Calculated properties

Ti5Ni5Ge6 (titanium nickel germanide) (Pm), Ti_Ni^× (site 4 of 4), 32-atom supercell, elemental reference states; DFT (PBEsol); formation energy: -0.56 eV
Ca-Au-Ag-Zn compound CaAu2AgZn2 (P-3m1), Hg_Zn, substitution level 1/12; r2SCAN meta-GGA; substitution energy: 0.33 eV
Sc2TiRh5B2 (P4/mbm), Hf substituting for Sc, 1 in 8; SOGGA; density of states within about 0.4 eV of the Fermi level: 0.332 states/eV per atom
W3Si5C8 (Cm), Si_C^× (site 4 of 8), 32-atom supercell, elemental reference states; PET-OMAD-S (machine-learned potential); formation energy: 1.79 eV
Al-Ir-Co-Ni compound Al4Ir2CoNi (C2/m); HSE06 hybrid DFT; density of states within about 0.4 eV of the Fermi level: 0.175 states/eV per atom
Ta-Pt compound TaPt2 (Immm), H_i^×, tantalum-rich, 27 atoms/cell; r2SCAN meta-GGA; formation energy: 0.65 eV
Mg-Pt compound Mg5Pt3 (I4/mcm), (101) slab, 11.7 Å thick layer; DFT-LDA; work function: 3.46 eV
Cd5Hg3Se6Te2 (P1), Hg_i^×, 32-site supercell; HSEsol; theoretical gap between filled and empty levels: 0.153 eV
L12 TiPt3; optB88-vdW; density of states within about 0.4 eV of the Fermi level: 0.818 states/eV per atom
Y-Au-Ga compound YAu2Ga2 (I4/mmm); DFT-LDA; density of states within about 0.4 eV of the Fermi level: 0.451 states/eV per atom
CaO2 (calcium oxide) (C2/c), (010) slab, 3.5 Å thick layer; WC; electron affinity: 2.30 eV
WMoSSe3 (P21/m), sheet, 1 layer; HISS; theoretical band gap: 2.20 eV
InSbSSe2 (P3m1), two-dimensional (2D) nanosheet, number of layers: 1; HSEsol; mean electron effective mass: 0.16 electron masses
HfMoO4 (hafnium molybdenum oxide) (I4_1/amd), Bi_Mo, substitution level 1/4; WC (remark: doubtful: it includes the strain energy of another functional's geometry); substitution energy: 2.10 eV
Sc-Zr-In compound Sc5ZrIn4 (P4/mmm), (110) slab, 9.3 Å thick layer; vdW-DF3-opt1; work function: 3.86 eV
Ba-Ga compound BaGa (P6_3/mmc), V_Ga^×, barium-rich, 24 atoms/cell; DFT (PBEsol) (remark: doubtful); formation energy: 0.07 eV
CsLaPbF6 (cesium lanthanum lead fluoride) (P3), H_i^×, 27-atom supercell, elemental reference states; r2SCAN meta-GGA; formation energy: 2.20 eV
NaRhS2 (sodium rhodium sulfide) (P-3m1), (11-20) slab, 3.6 Å thick layer; PBEsol+DMFT; theoretical band gap: 0.00 eV
(11-20) CdIn4As4Se surface (R3m), 8.6 Å thick layer; SOGGA; ionization potential: 4.96 eV
Mg-Ga compound Mg8Ga (I4/mmm), Sn_Ga, substitution level 1/8; HSE06 hybrid DFT; density of states within about 0.4 eV of the Fermi level: 0.331 states/eV per atom
SrTa4O11 (strontium tantalum oxide) (P6_322), Ag_Ta (site 1 of 2), substitution level 1/8; MACE-MPA-0+D3(BJ) (machine-learned potential); substitution energy: 13.02 eV
Ti-Pt-Cu compound TiPt2Cu (P4/mmm), Mn_Cu, substitution level 1/8; r2SCAN meta-GGA; density of states within about 0.4 eV of the Fermi level: 0.459 states/eV per atom; spin polarisation near the Fermi level: -8.48 %; net spin moment of the cell: 4.528 μB; largest spin moment on one atom: 4.177 μB
Y6Al2N (Fm-3m), (111) surface, 11.0 Å film; r2SCAN+SOC (remark: doubtful: it includes the strain energy of another functional's geometry); surface energy: 1.10 J/m²
Au-Cu compound Au3Cu (Pm-3m), Cd_Au, substitution level 1/24; AM05; density of states within about 0.4 eV of the Fermi level: 0.301 states/eV per atom